r2SCAN+rVV10 predicts that trigonal Sr2Cu3 intermetallic (space group #164) has a bulk modulus B of 36 GPa.